{"formula": "TaAgAl", "sg": "P2₁/m", "xc": "r2SCAN", "L* (CIELAB colour)": 78, "CIELAB red-green coordinate a*": -3, "b*": 4, "chroma (C*ab)": 5}